Calculated properties

Crystal, Space group, System, Functional, Remark, Result
MnCu5P, P4/mmm, -, PBEsol+DMFT, -, largest long-lived d-shell local moment in the paramagnetic state 3.638 μB; largest instantaneous d-shell moment m_inst 3.737 μB
Sr3Cu2O5, Immm, -, PBEsol+DMFT, "doubtful: the run may have ended in a false, metastable or unconverged electronic or spin state", largest long-lived d-shell local moment in the paramagnetic state 0.468 μB; largest instantaneous d-shell moment m_inst 0.846 μB; quasi-particle mass in units of the bare band mass 4.092
CrPt, Pmma, -, PBEsol+DMFT, not the ground state, largest long-lived d-shell local moment in the paramagnetic state 0.689 μB; largest instantaneous d-shell moment m_inst 2.223 μB; quasi-particle mass in units of the bare band mass 1.571
CrCoCuIn, P4/nmm, -, PBEsol+DMFT, -, largest long-lived d-shell local moment in the paramagnetic state 3.542 μB; largest instantaneous d-shell moment m_inst 3.785 μB
MnAl, Pm-3m, "biaxial ε_∥ = +0.5%, (110) plane", PBEsol+DMFT, -, largest long-lived d-shell local moment in the paramagnetic state 2.467 μB; largest instantaneous d-shell moment m_inst 2.904 μB
B20 RuSi, -, "biaxial ε_∥ = +0.75%, (111) plane", PBEsol+DMFT, -, largest long-lived d-shell local moment in the paramagnetic state 0.055 μB; largest instantaneous d-shell moment m_inst 1.421 μB
VSn2S3Te2Se, Cm, on the lattice of TaSn2S3Te2Se, PBEsol+DMFT, -, largest long-lived d-shell local moment in the paramagnetic state 1.359 μB; largest instantaneous d-shell moment m_inst 2.101 μB; quasi-particle mass in units of the bare band mass 2.278
MnCuGa2, P4/mmm, -, PBEsol+DMFT, -, largest long-lived d-shell local moment in the paramagnetic state 2.516 μB; largest instantaneous d-shell moment m_inst 2.939 μB
HfCo2Ga, P42/mmc, -, PBEsol+DMFT, -, largest long-lived d-shell local moment in the paramagnetic state 0.268 μB; largest instantaneous d-shell moment m_inst 1.420 μB; quasi-particle mass in units of the bare band mass 1.481
CoZn6Pd, P4/mmm, pressurized to 10 GPa, PBEsol+DMFT, -, largest long-lived d-shell local moment in the paramagnetic state 0.232 μB; largest instantaneous d-shell moment m_inst 1.280 μB; quasi-particle mass in units of the bare band mass 1.266
Cr5Te4, I4/m, -, PBEsol+DMFT, -, largest long-lived d-shell local moment in the paramagnetic state 0.470 μB; largest instantaneous d-shell moment m_inst 1.975 μB; quasi-particle mass in units of the bare band mass 1.495
Zn4CoIr7, C2, -, PBEsol+DMFT, -, largest long-lived d-shell local moment in the paramagnetic state 0.787 μB; largest instantaneous d-shell moment m_inst 1.582 μB; quasi-particle mass in units of the bare band mass 1.332
CuAl2-type FeGe2, -, -, PBEsol+DMFT, -, largest long-lived d-shell local moment in the paramagnetic state 0.937 μB; largest instantaneous d-shell moment m_inst 1.901 μB; quasi-particle mass in units of the bare band mass 2.622
TiW6Al, R-3m, -, PBEsol+DMFT, -, largest long-lived d-shell local moment in the paramagnetic state 0.047 μB; largest instantaneous d-shell moment m_inst 1.580 μB; quasi-particle mass in units of the bare band mass 1.012
MnPd3Co3Pt, P4mm, -, PBEsol+DMFT, -, largest long-lived d-shell local moment in the paramagnetic state 3.831 μB; largest instantaneous d-shell moment m_inst 3.951 μB
Rb4ZrTiSb4, I222, -, PBEsol+DMFT, -, largest long-lived d-shell local moment in the paramagnetic state 0.081 μB; largest instantaneous d-shell moment m_inst 1.576 μB
NbSe, P-6m2, in the NbS lattice, PBEsol+DMFT, -, largest long-lived d-shell local moment in the paramagnetic state 0.085 μB; largest instantaneous d-shell moment m_inst 1.725 μB; quasi-particle mass in units of the bare band mass 1.109
LaCuN3, R-3m, on the lattice of LaCuO3, PBEsol+DMFT, -, largest long-lived d-shell local moment in the paramagnetic state 0.014 μB; largest instantaneous d-shell moment m_inst 0.674 μB; quasi-particle mass in units of the bare band mass 1.003
Ru3Co2Rh3, Pmm2, +4.5% shear strain between [010] and [001], PBEsol+DMFT, -, largest long-lived d-shell local moment in the paramagnetic state 0.652 μB; largest instantaneous d-shell moment m_inst 1.639 μB; quasi-particle mass in units of the bare band mass 1.548
VCdI4, C2/m, -, PBEsol+DMFT, -, largest long-lived d-shell local moment in the paramagnetic state 3.028 μB; largest instantaneous d-shell moment m_inst 3.123 μB
PtPd2Ni6, C2/m, -, PBEsol+DMFT, -, largest long-lived d-shell local moment in the paramagnetic state 0.462 μB; largest instantaneous d-shell moment m_inst 1.054 μB; quasi-particle mass in units of the bare band mass 2.245
W2VTe4Se2, P3m1, -, PBEsol+DMFT, -, largest long-lived d-shell local moment in the paramagnetic state 0.738 μB; largest instantaneous d-shell moment m_inst 1.915 μB; quasi-particle mass in units of the bare band mass 1.630
PtNi4In, P-6m2, -, PBEsol+DMFT, -, largest long-lived d-shell local moment in the paramagnetic state 0.271 μB; largest instantaneous d-shell moment m_inst 1.034 μB; quasi-particle mass in units of the bare band mass 1.840
CrZn, P4/mmm, -, PBEsol+DMFT, not the ground state, largest long-lived d-shell local moment in the paramagnetic state 0.478 μB; largest instantaneous d-shell moment m_inst 2.061 μB; quasi-particle mass in units of the bare band mass 1.507